Calculated properties

Compound; Case; Theory; Remark; Result
In2Rh3S2 shandite; r²SCAN geometry; r2SCAN + Boltzmann transport with a constant mean free path; this method missed its lab check; "nH(295 K) from the magnitude of the mean Hall coefficient 1.20 ×10²² cm⁻³; μ_Hall/ℓ (T = 295 K, MFP ℓ in nm) 2.54 cm²/(V s)"
the gas-phase dissociation SnMe2(NH2) → SnMe(NH2) + CH3; -; B2GP-PLYP-D3(BJ)//ωB97X-D3(BJ); not checked against measurements; bond dissociation energy D_0 1.13 eV